Simulation summary

- Ti$_2$MoSi$_6$(001) slab (C222), thickness t = 19.6 Å: GGA-PBE surface formation energy 1.93 J m⁻²
- 2-MnP$_4$(010) slab, thickness t = 10.8 Å: GGA-PBE (remark: doubtful) surface formation energy 0.86 J m⁻²
- SiGeO4 (P21), (100) surface, 4.4 Å film: GGA-PBEsol (remark: doubtful) mean nearest-neighbour distance 1.652 Å
- Ga$_7$AsSb$_6$ (Cm), S replacing Sb (site 3 of 6), site fraction 1/18: r²SCAN (remark: doubtful) electronic density of states near the Fermi level (within about 0.4 eV) 0.086 states/eV per atom
- TiTaC$_2$(110) slab (P4/mmm), thickness t = 8.8 Å: GGA-PBEsol work function Φ 3.93 eV
- Hf$_3$TiN$_2$(010) slab (Amm2), thickness t = 11.2 Å: PET-OMat-S (machine-learned potential) surface formation energy 2.02 J m⁻²
- HfZrSe$_4$(11-20) slab (R-3m), thickness t = 4.9 Å: GGA-PBEsol surface formation energy 0.03 J m⁻²
- CdZnSe$_2$(11-20) slab (P3m1), thickness t = 4.2 Å: HSE06@PBE electron affinity 3.44 eV